Formula, Space group, System, Theory, Result
Nb3VO5, #2, -, r²SCAN+U, K0 104 GPa
Y3NiRh2, Cmcm, -, r2SCAN, average volume per atom 20.8 Å^3/atom
PbHf3O8, Immm, -, "a calculation of effective masses (r²SCAN on HSE06's structure, without spin-orbit coupling)", "electron effective mass for density of states calculations 0.46 m0; m*_DOS,h 2.00 m0; ⟨mh*⟩ 2.04 m0; smallest splitting between the lowest and next conduction bands near the conduction band minimum 2.71 eV; electron effective mass in the lightest direction 0.35 m0; m*e along the heaviest axis 0.81 m0"
AgOCN (silver(I) cyanate), #11, -, HSE06, calculated E_gap 4.43 eV
Ti2O2N, #15, -, r2SCAN, formation enthalpy -2.63 eV per atom
Y2Cu3Zn8Al6, #166, -, r2SCAN, shear modulus 73 GPa; Young modulus 176 GPa
Ga3AlN4, Pmn21, temperature: 300, Boltzmann equation in r²SCAN, "mean κ_lat at T = 300 K obtained by solving the phonon Boltzmann equation with r2SCAN force constants 131.92 W/m-K; r2SCAN phonon thermal conductivity κph in the direction of poorest heat conduction at 300 K 128 W/m-K; κph anisotropy ratio (max/min, 300 K, r2SCAN-BTE) 1.04; r2SCAN BTE mode-averaged phonon linewidth normalized by frequency at 300 K 0.33 %; relative coherence contribution to the lattice thermal conductivity at 300 K (BTE, r2SCAN) 0.12 %"
CaCu9Zn4, I4/mcm, -, r2SCAN, K0 112 GPa
Li2AgIn2AlTe6, I-42d, -, r2SCAN, K0 32 GPa
Rb11Ag3O5, R3m, -, r²SCAN+rVV10, K0 23 GPa
Ti3NbN4, R3m, -, r2SCAN, mass per unit volume 6.16 g/cc; E_hull (compound itself excluded from the hull) 53 meV atom⁻¹; cohesive energy (E_coh) 6.69 eV per atom; density of states at the Fermi level 0.41 per eV per atom
Cs2ZnPb, Cmcm, -, "r²SCAN, from the elastic constants", longitudinal sound velocity vl (polycrystalline average) 1.81 km/s; polycrystalline shear wave velocity vs 0.86 km/s; ΘD (elastic) 76 K
CaLu2O4, #227, -, r2SCAN, dn_avg/dP 1.67 10⁻³ per GPa; stress-optical constant C_max 2.55 per TPa; max. AOFM for longitudinal acoustic waves 0.48 10⁻¹⁵ s³/kg; maximum Brillouin figure of merit n⁷p²/(ρv) 26.6 10⁻⁹ m² s/kg
KGeBr3 (potassium germanium tribromide), #161, temperature: 300, "Boltzmann equation in PET-MAD, on a structure that the potential relaxed and DFT didn't", "phonon ⟨Γ/ω⟩ at 300 K (MLIP, BTE) 14.70 %"
Ba7Ru2O12, #4, -, HSE06, calculated smallest direct gap 2.77 eV
ScRe2C2, #166, -, r2SCAN, mass per unit volume 12.58 g/cc; E_hull (compound itself excluded from the hull) 138 meV atom⁻¹; cohesive energy (E_coh) 7.10 eV per atom; density of states at the Fermi level 0.50 per eV per atom